B2 CoGa, at 3 GPa by PBEsol → elastic constant C44 130.7 GPa, Poisson's ratio (Hill average) 0.336, longitudinal speed of sound in a polycrystal 5.838 km/s, transverse speed of sound in a polycrystal 2.904 km/s, elastic Debye temperature 432.5 K
orthorhombic SnSi3CGe3 in Amm2, #38 by mBEEF → volume 18.5 Å³ per atom
monoclinic Pb3Zn2STe4 in Cm, #8 by r2SCAN → volume 35.4 Å³ per atom
orthorhombic Sr3SSe2 in Immm, #71 by r2SCAN (remark: without LO-TO splitting) → top optical phonon 204 cm⁻¹